First-principles data

## GeSe, sheet, +1% equibiaxial in-plane strain
DFT-r2SCAN results
CBM depth below vacuum: 3.3 eV

## BiTeI, sheet
DFT-r2SCAN results
remark: doubtful
CBM depth below vacuum: 4.0 eV

## MoSTe, sheet, uniaxial strain of +2% parallel to the shortest primitive vector
HSE06@PBE results
remark: doubtful
CBM depth below vacuum: 4.6 eV

## HfSSe, sheet, uniaxial strain of +1.6% parallel to the shortest primitive vector
SCAN results
CBM depth below vacuum: 5.0 eV

## GaSe, sheet, +1.5% uniaxial strain along a shortest lattice vector
HSE06@PBE results
CBM depth below vacuum: 3.6 eV

## Sn₃SSe₃Te₂, sheet
DFT-r2SCAN results
remark: doubtful
CBM depth below vacuum: 5.5 eV

## PbSnO2, sheet
DFT-HSE06 results
remark: doubtful
CBM depth below vacuum: 2.3 eV

## Bi₂S₃, sheet
DFT (LDA) results
CBM depth below vacuum: 4.7 eV

## ordered W₀.₅Mo₀.₅Te₂, sheet
PBE0@PBE results
CBM depth below vacuum: 2.9 eV

## ordered Hf₀.₅Zr₀.₅Se₂, sheet
DFT-r2SCAN results
CBM depth below vacuum: 5.1 eV

## SnSSe, sheet
HSE06@PBE results
remark: doubtful
CBM depth below vacuum: 5.0 eV

## ordered GaSe₀.₅S₀.₅, sheet, uniaxial strain of +2% parallel to the shortest primitive vector
revTPSS results
remark: doubtful
CBM depth below vacuum: 3.9 eV